First-principles data

With DFT-HSE06, we obtain for a vacancy on O's site in β-Ga2O3 [C2/m] (threefold (two tetrahedral Ga neighbors) O site, charge +2) (remark: a lower structure may have been missed; this charge state may not be the stable one) a distance from the vacant site to Ga (the nearest Ga) of 2.17 Å and a distance from the vacant site to Ga (the 2nd to 3rd nearest Ga) of 2.63 Å.